crystal	symmetry	theory	result
SrZrPd6	P4/mmm	DFT-r2SCAN	interband ε2 (3 eV) 13; interband ε2 (5 eV) 8.8
GaNd	#63	DFT-r2SCAN	interband ε2 (0.5 eV) 30; interband ε2 (0.75 eV) 27; interband ε2 (1 eV) 26; interband ε2 (1.25 eV) 20; interband ε2 (1.5 eV) 15; interband ε2 (2 eV) 14
Ge3PdSr	#107	DFT-r2SCAN	interband ε2 (3 eV) 18; interband ε2 (5 eV) 6.8
AuBiCa4	#11	DFT-r2SCAN	interband ε2 (0.5 eV) 42; interband ε2 (0.75 eV) 33; interband ε2 (1 eV) 23; interband ε2 (1.25 eV) 22; interband ε2 (1.5 eV) 19; interband ε2 (2 eV) 11
Co2Ge2LaMg	#99	DFT-r2SCAN	interband ε2 (0.5 eV) 30; interband ε2 (0.75 eV) 32; interband ε2 (1 eV) 21; interband ε2 (1.25 eV) 16; interband ε2 (1.5 eV) 14; interband ε2 (2 eV) 16
MgZrBi	P4/nmm	DFT-r2SCAN	interband ε2 (3 eV) 20; interband ε2 (5 eV) 11
CuGaV2	#47	DFT-r2SCAN	interband ε2 (3 eV) 19; interband ε2 (5 eV) 9.4
TaNbGe2As2	P4mm	DFT-r2SCAN	interband ε2 (0.5 eV) 12; interband ε2 (0.75 eV) 11; interband ε2 (1 eV) 17; interband ε2 (1.25 eV) 15; interband ε2 (1.5 eV) 17; interband ε2 (2 eV) 17